First-principles data

According to HSE06@PBE, a sheet of Ge2Sb4Se3Te5 (remark: doubtful) has an electron affinity (EA) of 4.87 eV.